DFT results

PBEsol (partly with r2SCAN force constants) + T-matrix and Boltzmann transport run on diamond cubic Si in Fd-3m, interstitial Ti, charge +1, 3 unpaired electrons, no free-carrier scattering, 1e20 defects/cm³ (remark: the same calculation in r2SCAN missed its lab check on dopants that give free carriers; leaves out scattering by the defect's spin or reorientation) finished: mean inverse phonon lifetime at 1 THz from defect-induced force-constant changes alone = 0.023 ns⁻¹, mean inverse phonon lifetime at 1.5 THz from defect-induced force-constant changes alone = 0.14 ns⁻¹, mean inverse phonon lifetime at 2 THz from defect-induced force-constant changes alone = 0.54 ns⁻¹, mean inverse phonon lifetime at 3 THz from defect-induced force-constant changes alone = 16 ns⁻¹, mean inverse phonon lifetime at 4 THz from defect-induced force-constant changes alone = 87 ns⁻¹, mean inverse phonon lifetime at 6 THz from defect-induced force-constant changes alone = 170 ns⁻¹
PBEsol (partly with r2SCAN force constants) + T-matrix and Boltzmann transport run on 4H-CSi, tantalum-for-silicon substitution, 4H, Si(k) site, q = +1, defect concentration 1×10²⁰ cm⁻³, free-carrier scattering neglected (remark: the same calculation in r2SCAN missed its lab check on dopants that give free carriers; the defect's scattering is probably a little low; from a small supercell, whose images affect the defect strongly) finished: mean inverse phonon lifetime at 2 THz from defect-induced force-constant changes alone = 0.28 ns⁻¹, mean inverse phonon lifetime at 3 THz from defect-induced force-constant changes alone = 1.5 ns⁻¹, mean inverse phonon lifetime at 4 THz from defect-induced force-constant changes alone = 5.4 ns⁻¹, mean inverse phonon lifetime at 6 THz from defect-induced force-constant changes alone = 46 ns⁻¹, mean inverse phonon lifetime at 8 THz from defect-induced force-constant changes alone = 82 ns⁻¹, mean inverse phonon lifetime at 12 THz from defect-induced force-constant changes alone = 31 ns⁻¹
PBEsol (partly with r2SCAN force constants) + T-matrix and Boltzmann transport run on wurtzite GaN in P63mc, interstitial B, charge +3, no free-carrier scattering, 1e20 defects/cm³ (remark: the same calculation in r2SCAN missed its lab check on dopants that give free carriers; the defect's scattering is probably a little low; from a small supercell, whose images affect the defect strongly; rough, as an atom is too loosely held to be harmonic; the force constants are rough) finished: mean inverse phonon lifetime at 1 THz from defect-induced force-constant changes alone = 11 ns⁻¹, mean inverse phonon lifetime at 1.5 THz from defect-induced force-constant changes alone = 130 ns⁻¹, mean inverse phonon lifetime at 2 THz from defect-induced force-constant changes alone = 190 ns⁻¹, mean inverse phonon lifetime at 3 THz from defect-induced force-constant changes alone = 88 ns⁻¹, mean inverse phonon lifetime at 4 THz from defect-induced force-constant changes alone = 100 ns⁻¹, mean inverse phonon lifetime at 6 THz from defect-induced force-constant changes alone = 120 ns⁻¹
r2SCAN + T-matrix and Boltzmann transport run on monoclinic Ga2O3, sulfur-for-oxygen substitution, threefold-coordinated O site with two octahedral Ga neighbors, neutral charge state, defect concentration 1×10²⁰ cm⁻³ (remark: this method missed its lab check; the longest shear waves are probably too slow) finished: mean inverse phonon lifetime at 1 THz from defect-induced force-constant changes alone = 0.062 ns⁻¹
r2SCAN + T-matrix and Boltzmann transport run on alpha-Al2O3 in R-3c, bromine-for-oxygen substitution, +1 charge state, 1 × 10²⁰ defects per cm³, excluding phonon scattering by free carriers (remark: this method missed its lab check on dopants that give free carriers; the defect's scattering is probably a little low) finished: mean inverse phonon lifetime at 2 THz from defect-induced force-constant changes alone = 0.51 ns⁻¹, mean inverse phonon lifetime at 3 THz from defect-induced force-constant changes alone = 3.0 ns⁻¹, mean inverse phonon lifetime at 4 THz from defect-induced force-constant changes alone = 12 ns⁻¹, mean inverse phonon lifetime at 6 THz from defect-induced force-constant changes alone = 180 ns⁻¹, mean inverse phonon lifetime at 8 THz from defect-induced force-constant changes alone = 170 ns⁻¹, mean inverse phonon lifetime at 12 THz from defect-induced force-constant changes alone = 180 ns⁻¹
r2SCAN + T-matrix and Boltzmann transport run on wurtzite ZnO in P63mc, Sn on Zn's site, charge +2, no free-carrier scattering, 1e20 defects/cm³ (remark: this method missed its lab check on dopants that give free carriers; the defect's scattering is probably a little low; the change in the bonds probably reaches beyond the atoms calculated; the longest shear waves are probably too slow) finished: mean inverse phonon lifetime at 0.5 THz from defect-induced force-constant changes alone = 0.052 ns⁻¹, mean inverse phonon lifetime at 1 THz from defect-induced force-constant changes alone = 0.63 ns⁻¹
PBEsol (partly with r2SCAN force constants) + T-matrix and Boltzmann transport run on cubic diamond (C), interstitial magnesium atom, 1 × 10²⁰ neutral defects per cubic centimeter (remark: the same calculation in r2SCAN missed its lab check; from a small supercell, whose images affect the defect strongly) finished: mean inverse phonon lifetime at 4 THz from defect-induced force-constant changes alone = 1.9 ns⁻¹, mean inverse phonon lifetime at 6 THz from defect-induced force-constant changes alone = 13 ns⁻¹, mean inverse phonon lifetime at 8 THz from defect-induced force-constant changes alone = 66 ns⁻¹, mean inverse phonon lifetime at 12 THz from defect-induced force-constant changes alone = 270 ns⁻¹, mean inverse phonon lifetime at 16 THz from defect-induced force-constant changes alone = 250 ns⁻¹, mean inverse phonon lifetime at 24 THz from defect-induced force-constant changes alone = 210 ns⁻¹
HSE06 (partly with r2SCAN force constants) + T-matrix and Boltzmann transport run on zinc-blende Ge0.5Si0.5, hafnium-for-silicon substitution, ordered host, 1×10²⁰ defects per cm³ in charge state 0 (remark: the same calculation in r2SCAN missed its lab check; from a small supercell, whose images affect the defect strongly; the real, disordered material conducts heat much less well) finished: mean inverse phonon lifetime at 0.5 THz from defect-induced force-constant changes alone = 0.066 ns⁻¹, mean inverse phonon lifetime at 1 THz from defect-induced force-constant changes alone = 1.2 ns⁻¹, mean inverse phonon lifetime at 1.5 THz from defect-induced force-constant changes alone = 9.1 ns⁻¹, mean inverse phonon lifetime at 2 THz from defect-induced force-constant changes alone = 68 ns⁻¹, mean inverse phonon lifetime at 3 THz from defect-induced force-constant changes alone = 150 ns⁻¹, mean inverse phonon lifetime at 4 THz from defect-induced force-constant changes alone = 82 ns⁻¹
r2SCAN + T-matrix and Boltzmann transport run on zinc-blende InP in F-43m, Si on In's site, charge +1, no free-carrier scattering, 1e20 defects/cm³ (remark: this method missed its lab check on dopants that give free carriers; the defect's scattering is probably a little low) finished: mean inverse phonon lifetime at 0.5 THz from defect-induced force-constant changes alone = 0.014 ns⁻¹, mean inverse phonon lifetime at 1 THz from defect-induced force-constant changes alone = 0.36 ns⁻¹, mean inverse phonon lifetime at 1.5 THz from defect-induced force-constant changes alone = 5.3 ns⁻¹, mean inverse phonon lifetime at 2 THz from defect-induced force-constant changes alone = 27 ns⁻¹, mean inverse phonon lifetime at 3 THz from defect-induced force-constant changes alone = 60 ns⁻¹